FeH2F5 in C2/c by r²SCAN -> maximum atomic magnetic moment μ$_{max}$ 4.00 Bohr magnetons, net magnetization 0.00 T, lowest energy among non-FM spin configurations, referenced to FM -132 meV per magnetic atom
tetragonal Eu$_3$SiO$_5$ in #140 by r²SCAN -> ΔE$_f$ -3.16 eV/atom
monoclinic CuNi(CN$_2$)$_2$ in #14 by r2SCAN+rVV10 -> magnetic moment per atom 0.00 μB per atom
orthorhombic KNiCoSe$_2$ in #21 by r²SCAN -> magnetic moment per atom 0.00 μB per atom
tetragonal CoPd$_2$ in #140 by GGA-PBE -> density 10.43 g/cc, formation energy ΔE$_{cp}$ relative to the most competing phases 93 meV atom⁻¹, cohesive energy (E$_{coh}$) 4.06 eV/atom, electronic density of states at the Fermi level N(E$_F$) 1.29 per eV per atom
tetragonal BeCN$_2$ in #122 by HSE -> theoretical band gap 5.81 eV
Ir2SbAsTe2 in P21 by HSE -> theoretical band gap 1.25 eV
trigonal Si$_2$B$_2$O$_7$ in #162 by r²SCAN -> volume per atom 8.8 Å³ per atom
orthorhombic SrCdSb$_2$ in #44, share: 15 by HSE06 with 15% exact exchange -> HSE06 band gap with 15% exact exchange 0.08 eV
orthorhombic Ba$_2$ZnAs$_2$ in #72 by GGA-PBE -> theoretical minimum direct energy gap 0.80 eV
tetragonal RbFeF$_3$ in #123 by r²SCAN -> theoretical minimum direct energy gap 1.30 eV
orthorhombic HfNi$_3$H$_4$ in #31 by r²SCAN -> magnetic moment per atom 0.00 μB per atom
monoclinic NaAuTaTe$_3$ in #11 by r²SCAN -> density 8.02 g/cc, formation energy ΔE$_{cp}$ relative to the most competing phases 109 meV atom⁻¹, cohesive energy (E$_{coh}$) 3.63 eV/atom, electronic density of states at the Fermi level N(E$_F$) 0.12 per eV per atom
tetragonal SrRu$_2$Si$_2$ in #139 by r²SCAN -> bulk modulus 78 GPa
RbLiAl2Se4 in Cc by HSEsol -> volume per atom 26.7 Å³ per atom
trigonal PbHfCl$_6$ in #163 by r2SCAN+rVV10 -> ΔE$_f$ -1.89 eV/atom
La3SmAl2 intermetallic in P2_1/m, no. 11 by r²SCAN -> volume per atom 30.1 Å³ per atom
LaB3O6 in P21 by HSE -> theoretical minimum direct energy gap 7.20 eV
cubic Sc$_5$Pt$_8$Al$_3$ in #221 by GGA-PBE -> bulk modulus 147 GPa
triclinic Li$_3$Fe$_2$V$_3$O$_8$ in #2 by r2SCAN+U -> maximum atomic magnetic moment μ$_{max}$ 3.39 Bohr magnetons, net magnetization 0.16 T, lowest energy among non-FM spin configurations, referenced to FM -59 meV per magnetic atom
orthorhombic ordered CsSr$_{0.5}$Ca$_{0.5}$ThCl$_7$ in #63 by r2SCAN+rVV10 -> ΔE$_f$ -2.62 eV/atom
rhombohedral KPF$_6$ (potassium hexafluorophosphate) in #166 by the Bethe-Salpeter equation (on r2SCAN's bands) -> BSE-calculated electron–hole binding energy of the lowest-lying spin-singlet exciton 2.472 eV, first bright exciton energy above S$_1$ 1123 meV, first bright exciton's total oscillator strength 2.29 per nm³, lowest bright exciton oscillator strength for optimally polarised light 3.4 per nm³, energy of the lowest singlet exciton relative to the lowest triplet 461.6 meV
cubic NbN (niobium nitride) in #225 by r²SCAN -> density 8.27 g/cc, formation energy ΔE$_{cp}$ relative to the most competing phases 231 meV atom⁻¹, cohesive energy (E$_{coh}$) 6.72 eV/atom, electronic density of states at the Fermi level N(E$_F$) 0.43 per eV per atom; vs lab value: density = 8.4 g/cm³ (NaCl type), cohesive energy = 7.405 eV per atom (NaCl type)
hexagonal V$_6$Ge$_2$C in #189 by r²SCAN -> magnetic moment per atom 0.07 μB per atom